Simulation summary

[DFT-r2SCAN] orthorhombic Sr3Zn2Sn2 intermetallic (space group Immm, no. 71): volume = 31.0 Å^3/atom